r2SCAN meta-GGA gives Mn at the fcc Cu Σ27(115)[1-10] symmetric tilt grain boundary (one impurity atom per 1.00 nm²) (remark: only its sign was checked against measurements) a solute-induced change in the work of separation per solute atom in the Rice-Wang model, lowest-energy site on either fracture surface (negative = embrittling) of 0.03 eV and a change in work of separation per area, solute in the most favourable surface site on either side of the fracture of 0.00 J/m2. r2SCAN meta-GGA predicts that Mn solute atom at the [001] symmetric tilt Σ5 (310) grain boundary in face-centred cubic Rh (one impurity atom per 0.91 nm²) (remark: only its sign was checked against measurements) has a solute-induced change in the work of separation per solute atom in the Rice-Wang model, lowest-energy site on either fracture surface (negative = embrittling) of -0.42 eV and a change in work of separation per area, solute in the most favourable surface site on either side of the fracture of -0.07 J/m2. DFT (PBEsol) predicts that interstitial C at the coincidence interface of Al-terminated θ-CuAl2(001) with TiN(001) (one solute per 0.72 nm² of interface, lattice-matched at 1:4 surface cells with a 0° twist, mismatch strain of 0.3% and 0.3% taken up by TiN) (remark: the same calculation in r2SCAN missed its lab check; an idealized interface, with no sites tried inside the TiN) has a Rice-Wang change in work of separation per solute atom, solute on the CuAl<sub>2</sub> fracture surface (negative if embrittling) of -0.08 eV. r2SCAN meta-GGA gives Cu at the Ru(0001)/TiN(111) coincidence interface with Ti-terminated TiN (one solute per 1.01 nm² of interface, lattice-matched at 16:13 surface cells with a 13.9° twist, mismatch strain of 0.3% and 0.3% taken up by TiN) (remark: this method missed its lab check; an idealized interface, with no sites tried inside the TiN; the conductor would break within itself first) a Rice-Wang change in work of separation per solute atom, solute on the TiN fracture surface (negative if embrittling) of -0.10 eV and a change in Griffith work of interfacial separation due to the solute, per unit area, solute on the TiN free surface after cleavage of -0.02 J/m2. r2SCAN meta-GGA predicts that As replacing Si at the coincidence-lattice interface between Ru(0001) and Si-terminated CoSi<sub>2</sub>(111) (one solute per 0.86 nm² of interface, lattice-matched at 7:13 surface cells with a 5.2° twist, mismatch strain of 2% and 2% taken up by Ru) (remark: this method missed its lab check; an idealized interface, with no sites tried inside the Ru; the conductor would break within itself first) has a Rice-Wang change in work of separation per solute atom, solute on the CoSi<sub>2</sub> fracture surface (negative if embrittling) of -1.24 eV and a change in Griffith work of interfacial separation due to the solute, per unit area, solute on the CoSi<sub>2</sub> free surface after cleavage of -0.23 J/m2. r2SCAN meta-GGA gives nickel at the [1-10] tilt Σ3 (111) symmetric coincidence-site-lattice grain boundary in BCC Mo (one impurity atom per 0.69 nm²) (remark: only its sign was checked against measurements) a Rice-Wang embrittlement energy per solute atom, signed negative for embrittlers and positive for cohesion enhancers, solute not redistributed after cleavage of 0.41 eV and a change in work of separation per unit area (solute left in its as-cleaved position) of 0.10 J/m2. DFT (PBEsol) gives Ti segregant at the O-terminated Cu(111)/SiO<sub>2</sub>(0001) coincidence interface (SiO<sub>2</sub> as α-quartz) (one solute per 0.66 nm² of interface, lattice-matched at 4:1 surface cells with a 0° twist, mismatch strain of 2.8% and 2.8% taken up by SiO<sub>2</sub>) (remark: the same calculation in r2SCAN missed its lab check; an idealized interface, with no sites tried inside the SiO2; the conductor would break within itself first; the bare oxygen-rich face may have a lower form) an effect of solute on work of separation, per solute atom, Rice-Wang (positive = cohesion-enhancing, negative = embrittling), Cu-side fracture surface carrying the solute of 2.66 eV. DFT (PBEsol) gives chlorine substituted for silicon at the coincidence interface joining the silicon-terminated (111) faces of CoSi<sub>2</sub> and 3C-SiC (one solute per 1.10 nm² of interface, lattice-matched at 9:13 surface cells with a 13.9° twist, mismatch strain of 1.5% and 1.5% taken up by SiC) (remark: the same calculation in r2SCAN missed its lab check; an idealized interface, with no sites tried inside the SiC; includes a transfer of charge that parted faces wouldn't have) a Rice-Wang change in work of separation per solute atom, solute on the SiC fracture surface (negative if embrittling) of -2.72 eV. RPBE gives B at the coincidence interface of Rh(111) with Si-terminated 3C-SiC(111) (one solute atom per 0.75 nm², matched at 4:3 surface cells, rotated by 30°, SiC strained by 0.7% and 0.7%) (remark: the same calculation in r2SCAN missed its lab check; an idealized interface, with no sites tried inside the SiC; a lower, rearranged form isn't counted; the conductor would break within itself first; includes a transfer of charge that parted faces wouldn't have) a Rice-Wang change in work of separation per solute atom, solute on the SiC fracture surface (negative if embrittling) of -0.10 eV. RPBE gives P at the Mo(110)/Si-terminated 3C-SiC(111) coincidence interface (one solute per 0.84 nm² of interface, lattice-matched at 6:5 surface cells with a 19.5° twist, mismatch strain of 2.3% and 0.2% taken up by SiC) (remark: the same calculation in r2SCAN missed its lab check; an idealized interface, with no sites tried inside the SiC) an effect of solute on work of separation, per solute atom, Rice-Wang (positive = cohesion-enhancing, negative = embrittling), Mo-side fracture surface carrying the solute of -1.24 eV. DFT (PBEsol) predicts that P replacing Sc at the coincidence interface of Al<sub>3</sub>Sc(111) with O-terminated α-quartz SiO<sub>2</sub>(0001) (one solute per 0.87 nm² of interface, lattice-matched at 3:4 surface cells with a 30° twist, mismatch strain of 1.7% and 1.7% taken up by SiO<sub>2</sub>) (remark: the same calculation in r2SCAN missed its lab check; an idealized interface, with no sites tried inside the SiO2; the partner has distorted; a lower structure may exist; the conductor would break within itself first; the fracture surfaces are metastable; the bare oxygen-rich face may have a lower form) has a Rice-Wang change in work of separation per solute atom, solute on the Al<sub>3</sub>Sc fracture surface (negative if embrittling) of -0.19 eV. RPBE gives O at the coincidence interface of Ir(111) with Si-terminated 3C-SiC(111) (one solute atom per 0.77 nm², matched at 4:3 surface cells, rotated by 30°, SiC strained by 1.9% and 1.9%) (remark: the same calculation in r2SCAN missed its lab check; an idealized interface, with no sites tried inside the SiC; the conductor would break within itself first) an effect of solute on work of separation, per solute atom, Rice-Wang (positive = cohesion-enhancing, negative = embrittling), Ir-side fracture surface carrying the solute of -1.34 eV. RPBE predicts that N-segregated Ir(111)/Ti(0001) coincidence interface (one solute per 1.02 nm² of interface, lattice-matched at 16:13 surface cells with a 13.9° twist, mismatch strain of 2.7% and 2.7% taken up by Ti) (remark: the same calculation in r2SCAN missed its lab check; an idealized interface, with no sites tried inside the Ti; the interface's composition is only metastable; a lower structure may exist; the conductor would break within itself first) has an effect of solute on work of separation, per solute atom, Rice-Wang (positive = cohesion-enhancing, negative = embrittling), Ir-side fracture surface carrying the solute of 1.63 eV. DFT (PBEsol) predicts that S at the Rh/TiN coincidence phase boundary with (111) planes facing each other and N-terminated TiN (one solute per 1.00 nm² of interface, lattice-matched at 16:13 surface cells with a 13.9° twist, mismatch strain of -0.4% and -0.4% taken up by TiN) (remark: the same calculation in r2SCAN missed its lab check; an idealized interface, with no sites tried inside the TiN) has an effect of solute on work of separation, per solute atom, Rice-Wang (positive = cohesion-enhancing, negative = embrittling), Rh-side fracture surface carrying the solute of -2.51 eV. r2SCAN meta-GGA predicts that interstitial N at the coincidence interface of B20 CoSi(001) with N-terminated TiN(111) (one solute per 1.15 nm² of interface, lattice-matched at 6:15 surface cells with a 0° twist, mismatch strain of 1.5% and -2.4% taken up by TiN) (remark: this method missed its lab check; an idealized interface, with no sites tried inside the TiN; may not be fully relaxed; the host has moments that may be an artifact; the interface was relaxed in a higher electronic state) has a Rice-Wang change in work of separation per solute atom, solute on the CoSi fracture surface (negative if embrittling) of 0.02 eV and a change in Griffith work of interfacial separation due to the solute, per unit area, solute on the CoSi free surface after cleavage of 0.00 J/m2. RPBE gives S substituting for Si at the Σ11 (113)[1-10] symmetric tilt grain boundary in fluorite NiSi2 (one solute atom per 0.72 nm²) (remark: not checked against measurements) a Rice-Wang embrittlement energy per solute atom, signed negative for embrittlers and positive for cohesion enhancers, solute not redistributed after cleavage of -0.35 eV. r2SCAN meta-GGA predicts that W-for-Al substitution at the (112)[1-10] symmetric tilt grain boundary in the θ phase CuAl<sub>2</sub> (one impurity atom per 0.83 nm²) (remark: not checked against measurements; the fracture surfaces are metastable) has a solute-induced change in the work of separation per solute atom in the Rice-Wang model, lowest-energy site on either fracture surface (negative = embrittling) of 0.17 eV, a change in work of separation per area, solute in the most favourable surface site on either side of the fracture of 0.03 J/m2 and a surface segregation energy from a substitutional site in bulk CuAl<sub>2</sub>, solute at its most stable site on either fracture surface (negative if bound) of -0.48 eV. DFT (PBEsol) predicts that Ru substituting for Ir at the Σ3 (111)[1-10] symmetric tilt grain boundary in IrAl with the CsCl structure (one impurity atom per 0.62 nm²) (remark: not checked against measurements; the fracture surfaces are metastable) has a solute-induced change in the work of separation per solute atom in the Rice-Wang model, lowest-energy site on either fracture surface (negative = embrittling) of 0.14 eV. r2SCAN meta-GGA gives Co at the Ru(0001)/N-terminated WC-type TaN(0001) coincidence interface (one solute per 1.01 nm² of interface, lattice-matched at 16:13 surface cells with a 13.9° twist, mismatch strain of 2.2% and 2.2% taken up by TaN) (remark: this method missed its lab check; an idealized interface, with no sites tried inside the TaN; the fracture surfaces are metastable) an effect of solute on work of separation, per solute atom, Rice-Wang (positive = cohesion-enhancing, negative = embrittling), Ru-side fracture surface carrying the solute of 0.24 eV and a solute-induced change in work of separation, with the solute on the Ru side after fracture of 0.04 J/m2. RPBE gives N at the coincidence interface of Ir(111) with N-terminated WC-type TaN(0001) (one solute atom per 1.02 nm², matched at 16:13 surface cells, rotated by 13.9°, TaN strained by 2.7% and 2.7%) (remark: the same calculation in r2SCAN missed its lab check; an idealized interface, with no sites tried inside the TaN; the fracture surfaces are metastable) a Rice-Wang change in work of separation per solute atom, solute on the TaN fracture surface (negative if embrittling) of -0.63 eV. DFT (PBEsol) gives copper at the coincidence-lattice interface of rhodium (111) with the tantalum-terminated (0001) face of WC-type TaN (one solute per 1.00 nm² of interface, lattice-matched at 16:13 surface cells with a 13.9° twist, mismatch strain of 1.5% and 1.5% taken up by TaN) (remark: the same calculation in r2SCAN missed its lab check; an idealized interface, with no sites tried inside the TaN; the conductor would break within itself first) a Rice-Wang change in work of separation per solute atom, solute on the TaN fracture surface (negative if embrittling) of -0.24 eV. DFT (PBEsol) gives Al at the Cu(111)/B1-TaN(111) CSL interface (Ta termination) (one solute per 0.72 nm² of interface, lattice-matched at 13:9 surface cells with a 13.9° twist, mismatch strain of -2.3% and -2.3% taken up by TaN) (remark: the same calculation in r2SCAN missed its lab check; an idealized interface, with no sites tried inside the TaN; the partner has distorted; the conductor would break within itself first) an effect of solute on work of separation, per solute atom, Rice-Wang (positive = cohesion-enhancing, negative = embrittling), Cu-side fracture surface carrying the solute of -0.06 eV. DFT (PBEsol) predicts that Co at the coincidence-site interface joining Mo(001) to TiN(001) (one solute per 0.79 nm² of interface, lattice-matched at 8:9 surface cells with a 45° twist, mismatch strain of -0.7% and -0.7% taken up by TiN) (remark: the same calculation in r2SCAN missed its lab check; an idealized interface, with no sites tried inside the TiN) has an effect of solute on work of separation, per solute atom, Rice-Wang (positive = cohesion-enhancing, negative = embrittling), Mo-side fracture surface carrying the solute of 1.32 eV. r2SCAN meta-GGA gives interstitial boron at the coincidence interface joining the (110) face of tetragonal MoSi<sub>2</sub> to the tantalum-terminated (0001) face of TaN in the WC structure (one solute per 0.71 nm² of interface, lattice-matched at 4:9 surface cells with a 0.1° twist, mismatch strain of 2.8% and 2.5% taken up by TaN) (remark: this method missed its lab check; an idealized interface, with no sites tried inside the TaN; the host has moments that may be an artifact; the conductor would break within itself first) a Rice-Wang change in work of separation per solute atom, solute on the TaN fracture surface (negative if embrittling) of -0.65 eV and a change in Griffith work of interfacial separation due to the solute, per unit area, solute on the TaN free surface after cleavage of -0.15 J/m2. r2SCAN meta-GGA gives P substituting for Co at the Σ11 (113)[1-10] symmetric tilt grain boundary in fluorite CoSi2 (one solute atom per 0.94 nm²) (remark: not checked against measurements; the host has moments that may be an artifact; the fracture surfaces are metastable) a solute-induced change in the work of separation per solute atom in the Rice-Wang model, lowest-energy site on either fracture surface (negative = embrittling) of -1.80 eV, a change in work of separation per area, solute in the most favourable surface site on either side of the fracture of -0.31 J/m2 and a surface segregation energy from a substitutional site in bulk CoSi<sub>2</sub>, solute at its most stable site on either fracture surface (negative if bound) of -2.09 eV. r2SCAN meta-GGA gives nitrogen at the [1-10] tilt Σ3 (112) symmetric coincidence-site-lattice grain boundary in BCC W (one impurity atom per 0.74 nm²) (remark: only its sign was checked against measurements) a Rice-Wang embrittlement energy per solute atom, signed negative for embrittlers and positive for cohesion enhancers, solute not redistributed after cleavage of -1.20 eV and a change in work of separation per unit area (solute left in its as-cleaved position) of -0.26 J/m2. DFT (PBEsol) gives Mo segregant at the coincidence interface between Rh(111) and β-Si<sub>3</sub>N<sub>4</sub>(0001) (one solute per 1.56 nm² of interface, lattice-matched at 25:3 surface cells with a 30° twist, mismatch strain of 2% and 2% taken up by Si<sub>3</sub>N<sub>4</sub>) (remark: the same calculation in r2SCAN missed its lab check; an idealized interface, with no sites tried inside the Si3N4; includes a transfer of charge that parted faces wouldn't have) a Rice-Wang change in work of separation per solute atom, solute on the Si<sub>3</sub>N<sub>4</sub> fracture surface (negative if embrittling) of 2.46 eV. RPBE gives Mg at the Cu/TiN coincidence phase boundary with (111) planes facing each other and Ti-terminated TiN (one solute per 0.66 nm² of interface, lattice-matched at 4:3 surface cells with a 30° twist, mismatch strain of -2.4% and -2.4% taken up by TiN) (remark: the same calculation in r2SCAN missed its lab check; an idealized interface, with no sites tried inside the TiN; the conductor would break within itself first) a Rice-Wang change in work of separation per solute atom, solute on the TiN fracture surface (negative if embrittling) of -0.04 eV. RPBE predicts that Si substituting for Ni at the coincidence interface of NiAl(110) with Ta-terminated WC-type TaN(0001) (one solute atom per 1.51 nm², matched at 13:20 surface cells, rotated by 16.1°, TaN strained by 1.5% and -0.6%) (remark: the same calculation in r2SCAN missed its lab check; an idealized interface, with no sites tried inside the TaN; the conductor would break within itself first) has a Rice-Wang change in work of separation per solute atom, solute on the NiAl fracture surface (negative if embrittling) of 0.10 eV. r2SCAN meta-GGA gives Cl substituting for Ti at the coincidence interface of C54 TiSi2(001) with bcc Ta(110) (one impurity atom per 1.18 nm², supercell of 6:15 surface unit cells, 10.7° in-plane rotation, 1.6% and 0.2% strain applied to tantalum, indexed with a < b < c) (remark: this method missed its lab check; an idealized interface, with no sites tried inside the Ta; the conductor would break within itself first) a Rice-Wang change in work of separation per solute atom, solute on the TiSi<sub>2</sub> fracture surface (negative if embrittling) of -2.53 eV and a change in Griffith work of interfacial separation due to the solute, per unit area, solute on the TiSi<sub>2</sub> free surface after cleavage of -0.34 J/m2. r2SCAN meta-GGA gives B in an interstitial site of the (114) symmetric tilt grain boundary about [1-10] in C11b MoSi<sub>2</sub> (one impurity atom per 0.81 nm²) (remark: not checked against measurements; the host has moments that may be an artifact; the fracture surfaces are metastable) a Rice-Wang embrittlement energy per solute atom, signed negative for embrittlers and positive for cohesion enhancers, solute not redistributed after cleavage of -0.44 eV, a change in work of separation per unit area (solute left in its as-cleaved position) of -0.09 J/m2 and a free-surface segregation energy of an interstitial solute in bulk MoSi<sub>2</sub>, solute at its post-cleavage position without relocation (negative if favourable) of -2.19 eV. RPBE predicts that Mo on the Sc sublattice at the Σ5 (210)[001] symmetric tilt GB of Cu3Au-type Al<sub>3</sub>Sc (one impurity atom per 1.12 nm²) (remark: not checked against measurements) has a solute-induced change in the work of separation per solute atom in the Rice-Wang model, lowest-energy site on either fracture surface (negative = embrittling) of -0.19 eV.